compound, case, functional, remark, Cu 2p3/2 core-level binding energy relative to EF (calibrated against one experimental peak) [eV], Cu 2p3/2 CLS relative to the substrate component [eV], "Cu 2p3/2 XPS shift due to initial-state effects, measured from the substrate's own peak [eV]", final-state (screening) contribution to the Cu 2p3/2 binding energy shift from the substrate line [eV]
bare Cu(111), "surface Cu atom (bonded to 9 Cu, and to Al of the adsorbate; level with the adsorbate-free surface's top heavy atom; one of 2 alike) beside intact adsorbed AlEt3, coverage 1.14 per nm²", r²SCAN ΔSCF on r²SCAN+rVV10 geometries, "its lab check passed, but had no case like this", 932.75, -0.05, -0.09, 0.04